First-principles data

β-Si₃N₄(0001) functionalized with NH₂ at 6.0/nm² and NH at 6.0/nm², band of the N-H stretch of hydrogen-bonded NH bonded to two Si (mixed with the antisymmetric C-H stretch of CH2 bonded to C and Si; the lower in wavenumber of 2 such; 2 modes per cell) at the reacting site after the step N-H* + Si(nPr)Cl3 → N-Si(nPr)Cl2* + HCl, 1.5 nm² cell by DFT-PBEsol (remark: not checked against measurements; the product may have lower forms; rough, from few k-points) => infrared intensity (per cell, summed over both in-plane directions) 1800 km/mol
reaction PbI₄(g) + e⁻ → PbI₃⁻(g) + I(g) by PBE0-D3(BJ)//ωB97X-D3(BJ) (remark: not checked against measurements) => thermochemical threshold energy at 0 K -2.61 eV
otherwise hydrogen-terminated 4H-SiC(0001̄) surface with steps one bilayer high, reaction Br* + H* → HBr(g) (recombinative desorption) at two neighbouring atoms of a step's edge (Si-Br and Si-H), 2.62 nm² cell by transition-state theory on rev-vdW-DF2//r2SCAN+rVV10 (remark: r2SCAN+rVV10 missed its lab check on barriers; a spin crossing wasn't calculated; the products lie above the transition state; the saddle may be that of another motion) => log10 of the rate constant of crossing the barrier in s⁻¹ (1100 °C) 1.4, log10 of the rate constant of crossing the barrier in s⁻¹ (1350 °C) 3.5, log10 of the rate constant of crossing the barrier in s⁻¹ (1600 °C) 5.1
amorphous InGaZnO4, O atom (bonded to 3 Ga and 1 Zn; 2.63 Å from the defect) at interstitial H (charge -1; as a hydroxyl; nearest metals Ga at 2.3 Å, Ga at 2.4 Å, Zn at 2.4 Å, In at 2.6 Å and Zn at 2.7 Å) by DFT-r2SCAN (remark: such values missed their lab check; a learned potential made the glass; it may ionize in a larger cell; metals trap two of the electrons, and in HSE06 such forms are almost never as stable as charge +1; includes a lasting rearrangement of the glass) => quadrupole coupling C_Q of ¹⁷O 3.81 MHz, field-gradient asymmetry η 0.85
gas-phase dissociative electron attachment e⁻ + SnCl4(PMe3) → SnCl3(PMe3) + Cl⁻ by r2SCAN-D4//ωB97X-D3(BJ) (remark: not checked against measurements) => thermochemical threshold energy at 0 K -0.26 eV
non-crystalline In–Ga–Zn oxide with [In]:[Ga]:[Zn] = 4:2:3, Zn atom (bonded to 4 O at 1.94 to 2.12 Å), defect-free, quenched sample 2 by r2SCAN with semicore states (remark: such values missed their lab check; a learned potential made the glass) => quadrupole coupling C_Q of ⁶⁷Zn 31.9 MHz
Mn solute at the Σ13 (320)/[001] symmetrical tilt grain boundary of fcc Cu, one solute atom per 0.69 nm² by DFT-r2SCAN (remark: this method missed its lab check) => segregation energy from a substitutional site in bulk Cu (negative if bound) (most stable site) -0.43 eV
CH₃ adsorbed on the Si-terminated (112) surface of tetragonal WSi₂ by RPBE//rev-vdW-DF2 (remark: the same calculation in rev-vdW-DF2 missed its lab check) => adsorption energy (negative if bound) -2.54 eV, formation energy (against CH4(g) and H2(g)) -0.17 eV
an extra Al atom in amorphous Al3O3N, Fermi level at mid-gap by HSE06 on r2SCAN geometries (remark: not checked against measurements; a learned potential made the glass) => most stable charge state 3 e
ZB GaAs, Te-for-As substitution (Te_As), charge +1, no free-carrier scattering by HSE06 (partly with r2SCAN force constants) + T-matrix and Boltzmann transport (remark: the same calculation in r2SCAN missed its lab check on dopants that give free carriers; the defect's scattering is probably a little low) => lattice thermal conductivity at 300 K (1e17 defects/cm³) 46.2 W/(m K), lattice thermal conductivity at 300 K (1e18 defects/cm³) 46.0 W/(m K), lattice thermal conductivity at 300 K (1e19 defects/cm³) 44.3 W/(m K), lattice thermal conductivity at 300 K (1e20 defects/cm³) 34.5 W/(m K), lattice thermal conductivity at 300 K (1e21 defects/cm³) 16.9 W/(m K)
gas-phase reaction Al(N(CH3)2)2(EtCp) → AlH(N(CH3)2)(EtCp) + CH3NCH2 by r2SCAN+rVV10//PBE0-D3(BJ) (remark: the same calculation in ωB97M-V missed its lab check on main-group barriers) => activation enthalpy at 298 K (one step) 162.3 kJ/mol
reaction MoO2(acac)2* → MoO2(CH3C(O)CC(CH3)O)(acac)* + H* on Mo(110), acac: acetylacetonate by optB88-vdW//rev-vdW-DF2 (remark: this method puts whole depositions too far uphill; close to its periodic image, so may depend on the cell's size) => reaction energy (each species adsorbed separately) -0.97 eV
reaction SnF₂(NH₂)₂(g) + e⁻ → SnF(NH₂)₂⁻(g) + F(g) by ωB97M-V//ωB97X-D3(BJ) (remark: not checked against measurements) => thermochemical threshold energy at 0 K 2.29 eV
3C-SiC (F-43m) with B on 3.7% of the Si sites (1.8×10²¹ cm⁻³), periodic array of neutral dopants, at the undoped r2SCAN lattice, no spin-orbit coupling by LAK on r2SCAN geometries (remark: the same calculation in HSE06 missed its lab check) => optical effective mass (undoped host with as many holes in rigid bands) 0.715 m_e, unscreened plasma energy (undoped host with as many holes in rigid bands) 1.86 eV
α-quartz SiO₂, O self-interstitial (Oᵢ), net spin 1 μB at charge -1 and 0 μB at charge -2, in a metastable form at charge -1 by DD-r2SCAN (remark: such barriers missed their lab check, and real ones can be far lower) => classical capture barrier from the configuration-coordinate curves (electron capture at charge -1) 0.40 eV, Marcus capture barrier (electron capture at charge -1) 0.54 eV, Marcus capture barrier (hole capture at charge -2) 1.81 eV
antipolar orthorhombic (Pbca) Hf0.5Zr0.5O2 with Sc on 6.25% of the cation sites and F on 3.12% of the anion sites, stress-free, one quasi-random Hf15Zr15Sc2O62F2 cell by HSE06 on r2SCAN+rVV10 geometries (remark: not checked against measurements) => energy relative to the polar Pca21 phase -9.1 meV per formula unit
gas-phase dissociation GeH3(OtBu) → GeH3 + OtBu by ωB97M-V//ωB97X-D3(BJ) (remark: not checked against measurements) => bond dissociation energy at 0 K 3.69 eV
Ga-Zn-O in the amorphous phase (Ga:Zn at. ratio 1:1), O atom (bonded to 3 Ga; 2.85 Å from the defect) at an O vacancy (charge 0; the missing O was bonded to 1 Ga and 2 Zn; nearest metals Ga at 1.4 Å, Zn at 1.6 Å, Zn at 2.2 Å, Ga at 3.1 Å and Ga at 3.5 Å) by DFT-r2SCAN (remark: such values missed their lab check; a learned potential made the glass) => quadrupole coupling C_Q of ¹⁷O -2.80 MHz, field-gradient asymmetry η 0.80
aqueous-phase H₂O₂ oxidation of the Ge-H bond in the GeH(GeH₃)₂-H cluster model of Ge, 6 further explicit waters, etchant at 1 mol/L, one-step oxidation by ωB97M-V/SMD//B3LYP-D4 (remark: this method missed its lab check; B3LYP-D4 and ωB97M-V disagree, so the saddle may be misplaced; probably too high, as this functional overestimates saddles with a long O-O bond; ωB97M-V's barriers for Ge and SiGe are far above those from measured etch rates) => Gibbs energy barrier at 25 °C (largest rise from the reactants or any minimum reached first) 159.7 kJ/mol, log10 of the Eyring rate per bond in s⁻¹ (25 °C, 1 mol/L of etchant) -15.2, log10 of the second-order Eyring rate constant per bond in L mol⁻¹ s⁻¹ (25 °C, dilute limit) -15.2
Ge-I, S hopping between interstitial positions, path: the lowest for long-range travel, charge 0 by DFT-HSE06 (remark: the same calculation in r2SCAN missed its lab check) => migration volume (positive if pressure raises the barrier) 3.3 Å³, slope of the migration barrier with tensile biaxial strain in the (001) plane (minimum over orientations) -64 meV/%, slope of the migration barrier with tensile biaxial strain in the (001) plane (maximum over orientations) 50 meV/%, slope of the migration barrier with tensile strain under uniaxial stress along [110] (minimum over orientations) -67 meV/%, slope of the migration barrier with tensile strain under uniaxial stress along [110] (maximum over orientations) 45 meV/%
selenium-doped phosphorene, selenium on the phosphorus site, free-standing monolayer by r2SCAN+rVV10 + SOC (remark: such values missed their lab check) => transition level above valence band (+1/0) 0.04 eV, transition level below conduction band (+1/0) 0.99 eV, transition level relative to the vacuum level (+1/0) -5.15 eV, transition level above valence band (0/-1) 1.13 eV, transition level below conduction band (0/-1) -0.10 eV, transition level relative to the vacuum level (0/-1) -4.06 eV
single Nb adatom on the adsorbate-free Ti-terminated TiN(111) face by rev-vdW-DF2 (remark: the same calculation in r2SCAN+rVV10 missed its lab check on barriers; the program warned about an electronic state) => hopping diffusion barrier in the easiest direction 0.195 eV
reaction IrCl(CO)₃(g) + e⁻ → Ir(CO)₃⁻(g) + Cl(g) by r2SCAN-D4//ωB97X-D3(BJ) (remark: not checked against measurements) => thermochemical threshold energy at 0 K 1.20 eV
an extra Ag atom in amorphous Ta50N32O18, relaxed from the largest voids, mean over sites by DFT-r2SCAN (remark: a learned potential made the glass) => Bader charge of Ag (at the easiest hop's saddle) 0.33 e, Bader volume of Ag (at the easiest hop's saddle) 17.6 Å³, magnetic moment of Ag (at the easiest hop's saddle) 0.0 μB, distance from Ag to its nearest atom (at the easiest hop's saddle) 2.16 Å